We ran rev-vdW-DF2 on an adlayer of atomic I on Al-terminated γ-TiAl(110) (1.37 nm² cell) (remark: the surface itself rearranges; at best metastable in rev-vdW-DF2; lies above a mixture of thinner and denser layers in rev-vdW-DF2) and found that its Φ(θ = 5.8 nm⁻²) is 4.91 eV and its Δq_Bader per adsorbate (mean, negative for electron gain) at 5.8 nm⁻² is -0.68 e.
When Sc-doped wurtzite AlN with Sc on 25% of cation sites (unstressed single-domain crystal, disorder represented by a single Al₃₆Sc₁₂N₄₈ quasirandom cell) is calculated with DFT (LDA), the piezoelectric tensor component e33 is 2.49 C m⁻², the piezoelectric tensor component e31 is -0.79 C m⁻², the piezoelectric tensor component e15 is -0.29 C m⁻² and the substrate-clamped piezoelectric coefficient (e31,f) is -2.26 C m⁻².
We ran HSE06 (relaxed in HSE06) on fluorine interstitial (F_i) in a-In-Ga-Zn-O with In:Ga:Zn = 3:2:1 (fluoride site at q = -1, bond lengths F–Ga 1.93 Å, F–In 2.29 and 2.58 Å, Fermi level at the CBM, relative to ½F₂) (remark: a learned potential made the glass; not checked against measurements; one site in one model) and found that its E^f (q = -1) is -3.01 eV.
When one In atom on free-standing monolayer 1H-MoTe2 with two Te vacancies, one in each face and as close as they can be is calculated with rev-vdW-DF2 on r2SCAN+rVV10 geometries (remark: the same calculation in r2SCAN+rVV10 missed its lab check; the top is a crossing of two electronic states), the transition-state energy for penetration relative to the free atom is -0.95 eV and the energy change from an adatom on the pristine sheet to the transition state for crossing the sheet is 0.20 eV.